Calculated properties

crystal & space group & case & method & remark & result & experiment \\
\hline
In4SbP3 & P-43m & - & PBE & - & volume per atom 29 Å^3/atom & - \\
(010)-oriented HfO$_4$W surface & #65 & film 13.9 angstroms in thickness & PBE & doubtful: it includes the strain energy of another functional's geometry & surface energy 0.8 J m-2 & - \\
HfZrBr6Cl2 & P1 & - & PBE+D3(BJ) & doubtful & hole eff. mass (directional harmonic avg.) 1.518 m0 & - \\
WGeSi & C2/m & - & PBEsol & - & shortest interatomic contact 2.591 Å & - \\
ordered In$_{0.75}$Ga$_{0.25}$P$_{0.25}$As$_{0.75}$ & #25 & neutral Ga antisite on the In site (Ga$_{\mathrm{In}}$) (next to 3 As and 1 P), pure-element reservoirs, 32-atom supercell & vdW-DF-cx & doubtful: it includes the strain energy of another functional's geometry & E$_{form}$ -0.4 eV & - \\
GaIn$_2$Se$_3$ & #1 & - & PET-MAD-S 1.6+D3(BJ) (machine-learned potential) & - & G$_{VRH}$ 16.97 GPa; E$_{VRH}$ 42.94 GPa; ν$_{VRH}$ 0.266 & - \\
ordered LuTa$_{0.5}$Nb$_{0.5}$O$_4$ & #3 & N-for-O substitution (N$_{\mathrm{O}}$) (site 1 of 4), 1 out of 16 & PBE & - & energy of substitution 5.2 eV & - \\
alpha-PbF2 & Pnma & (010) surface, 7.7 Å film & LAK & - & computed bandgap 4.9 eV & bulk PbF2 (phase not stated): band gap 5.8 eV (300 K) \\